First-principles data

| formula | symmetry | case | functional | computed band gap [eV] |
|---|---|---|---|---|
| NiYb | - | (010) thin film, ≈10 Å thick, Ni → Cu substitution at the outermost Ni sites | HISS | 0.00 |
| Sc2Ge | P4/nmm | (001) surface, 22.3 Å film | DFT (LDA) | 0.00 |
| TlOCl (thallium oxychloride) | Pmmn | freestanding sheet, 3 monolayers | DFT (LDA) | 0.90 |
| V3Mo | Cmcm | - | DFT (r2SCAN) | 0.00 |
| ZrNbSe2Te2 | C2/m | - | optB88-vdW | 0.00 |
| (11-20) Hf4Sb2AsP surface | P-3m1 | 7.6 Å thick layer | DFT (r2SCAN) | 0.00 |
| SrPdSb | P-6m2 | (11-20) surface, 11.3 Å film | HISS+SOC | 0.00 |
| Zn8InGa3Mg4 | P-1 | - | hybrid DFT (HSE06) | 0.00 |
| Ca4Ag4Te4I3Cl | Cm | - | HSE06+D3(BJ) | 2.73 |
| Sc2Mo2C3 | P-1 | - | hybrid DFT (HSE06) | 0.00 |
| MnC2O6 | R-3 | - | DFT (LDA) | 1.14 |
| In3AsSSe2 | Pmn21 | - | BEEF-vdW | 0.24 |